Computed values

F-43m InSb containing 2.3×10²⁰ cm⁻³ of Ge_In defects (1.56% of In sites), periodic impurity array (q = 0), undoped r2SCAN+rVV10 latt. params., w/o SOC by TASK on r2SCAN geometries (remark: not checked against measurements) → computed undoped host band gap 0.421 eV